Computed values

- Ca6MoO8 (space group Fm-3m), (001) surface: r2SCAN+U+rVV10 surface formation energy 0.95 J m-2
- In24GaAl7N32 (space group P1, No. 1), (-111) face: r2SCAN meta-GGA surface formation energy 1.49 J m-2
- Li2MgSnS4 (space group Pmn21): r2SCAN meta-GGA ε_STH − ε_VBM 1.09 eV, self-trapped hole (STH) binding energy 0.279 eV
- Pd15AuSb4 (space group P4/mmm): r2SCAN meta-GGA bulk modulus B 158 GPa
- Si28C3N (space group I-43m, No. 217), element: N: r2SCAN, harmonic frequency of the lowest-lying optic mode at the Brillouin-zone centre (r²SCAN, imaginary taken as negative) 142 cm^-1, highest q = 0 phonon frequency from the analytic part of the r2SCAN dynamical matrix 604 cm^-1, softest cell-doubling zone-boundary phonon in r2SCAN (imaginary frequencies given as negative) 97 cm^-1, max. imag. phonon freq. (r2SCAN, listed as negative, 0 if none) 0 cm^-1, highest r2SCAN phonon frequency 608 cm^-1, avg. phonon freq. (DFT, r2SCAN) 364 cm^-1
- Na24Er7BiBr48 (space group P-1): HSE06 hybrid DFT (remark: 4f levels left out) calculated Eg^SOC 3.60 eV
- Sc2TaB6 (space group P6/mmm, No. 191): r2SCAN+rVV10 Wulff shape elongation 1.03, flatness of the minimum-surface-energy crystal shape 1, Wulff area fraction of the main facet family 60 %, average surface energy of the equilibrium crystal shape 3.28 J m-2, 5 nm particle formation energy -0.733 eV per atom, particle sphericity from the Wulff construction 0.95
- Sr3Ag2Sn3 (space group Cmcm, No. 63), (001) face: r2SCAN+rVV10 surface formation energy 0.76 J m-2
- Ga7Sb(BF4)8 (space group I-42m, No. 121): r2SCAN meta-GGA mass density 2.84 g cm⁻³, decomposition energy (negative if stable) 111 meV atom⁻¹, cohesive energy of the solid 4.59 eV per atom
- spinel CdRh2O4, (111) face: r2SCAN meta-GGA surface formation energy 1.77 J m-2
- Li2NiO3 (space group C2/m, No. 12): r2SCAN+U+rVV10, without spin-orbit coupling, over all directions CBM effective mass 1.91 mₑ
- TiTa2Nb2 (space group I4/mmm, No. 139): DFT (PBEsol) G 32 GPa, modulus of elasticity 91 GPa
- Mo3Al2C (space group P4_132, No. 213), (110) face: r2SCAN meta-GGA E_ads(H) from r2SCAN -0.90 eV, E_ads(S) from r2SCAN -2.66 eV, hydrogen adsorption energy minus sulfur adsorption energy with the r2SCAN meta-GGA functional 1.76 eV
- Sc5Ge3 (space group P6_3/mcm, No. 193), treated as non-magnetic: r2SCAN meta-GGA mass density 4.57 g cm⁻³, cohesive energy of the solid 4.89 eV per atom, N(EF) 0.546 per eV per atom
- Zn2SnO4 (space group R-3, No. 148), (11-20) face: r2SCAN meta-GGA surface formation energy 1.01 J m-2
- Ga2V3O8 (space group Cmce, No. 64): r2SCAN meta-GGA heat of formation -2.41 eV per atom